compound  space group  case  functional  result
PdCoSi2  P21, #4  biaxial ε_∥ = -1.5%, (001) plane  revTPSS  DOS within ~0.2 eV of E_F 0.406 states/eV per atom
In3Au  P63/mmc, #194  -  RPBE+D3  DOS within ~0.2 eV of E_F 0.386 states/eV per atom
Ag2TaW  Imm2, #44  P = 3 GPa  GGA-PBE  DOS within ~0.2 eV of E_F 0.938 states/eV per atom; mean Fermi speed 2.758 10⁵ m/s
Mg4VN4  P-43m  -2.4% biaxial strain in the (001) plane  GGA-PBEsol  DOS within ~0.2 eV of E_F 0.312 states/eV per atom; spin polarisation in the vicinity of the Fermi level 98.52 %; largest local magnetic moment (spin contribution) 0.944 μB; energy difference ΔE with respect to the unstrained lattice 12.80 meV atom⁻¹; average in-plane stress (tensile positive) -7.182 GPa